We ran DFT-r2SCAN on Co₅MnSe₈ (space group F4̄3m) (for T = 300 K) and found that its phononic part of the thermal conductivity is 12 W/m·K, its isotopically pure lattice thermal conductivity is 13 W/m·K, its lattice thermal conductivity at a crystallite size of 100 nm is 6.3 W/m·K, its lattice thermal diffusivity (D_lat) is 5.8 mm²/s, its volumetric specific heat at constant volume is 2.09 MJ/(m³ K) and its heat-capacity-weighted anharmonic phonon linewidth as a percentage of frequency is 0.46. When Sn₂SeS (space group P2₁/m) (for T = 300 K) is calculated with r2SCAN+rVV10, the κ_L,a is 1.3 W/m·K, the lattice thermal conductivity along [010] is 3.0 W/m·K and the κ_lat (c axis) is 0.89 W/m·K. When Be2SeS (space group I-42d) (at 600 K) is calculated with DFT-r2SCAN, the phononic part of the thermal conductivity is 24 W/m·K, the isotopically pure lattice thermal conductivity is 27 W/m·K, the lattice thermal conductivity at a crystallite size of 100 nm is 11 W/m·K, the lattice thermal diffusivity (D_lat) is 10 mm²/s, the volumetric specific heat at constant volume is 2.44 MJ/(m³ K) and the heat-capacity-weighted anharmonic phonon linewidth as a percentage of frequency is 0.87. We ran DFT-r2SCAN on Ca2InNbO6 (space group P21/c) (at 300 K) and found that its κ_L,a is 4.5 W/m·K, its lattice thermal conductivity along [010] is 4.4 W/m·K and its κ_lat (c axis) is 4.9 W/m·K. When FeCrF₆ (space group R3̄) (for T = 300 K) is calculated with r2SCAN+U, the κ_L,a is 8.7 W/m·K, the lattice thermal conductivity along [010] is 8.7 W/m·K and the κ_lat (c axis) is 13 W/m·K. When CdZnGe2As4 (space group I-4) (at 600 K) is calculated with DFT-r2SCAN, the phononic part of the thermal conductivity is 4.6 W/m·K, the isotopically pure lattice thermal conductivity is 4.7 W/m·K, the lattice thermal conductivity at a crystallite size of 100 nm is 2.5 W/m·K, the lattice thermal diffusivity (D_lat) is 2.7 mm²/s, the volumetric specific heat at constant volume is 1.71 MJ/(m³ K) and the heat-capacity-weighted anharmonic phonon linewidth as a percentage of frequency is 2.4. When beryllium aluminium oxide (BeAl₂O₄) (space group Pnma) (for T = 300 K) is calculated with DFT-r2SCAN, the κ_L,a is 20 W/m·K, the lattice thermal conductivity along [010] is 30 W/m·K and the κ_lat (c axis) is 34 W/m·K. Experiment gives it a thermal conductivity of 23 W/(m K) (single crystal, undoped) and a thermal conductivity of 0.23 W/(cm K), or 23 W/(m K) (alexandrite, 300 K). We ran DFT-r2SCAN on CuMg30AlO32 (space group P4/mmm) (at 600 K) and found that its κ_L,a is 11 W/m·K, its lattice thermal conductivity along [010] is 11 W/m·K and its κ_lat (c axis) is 10 W/m·K.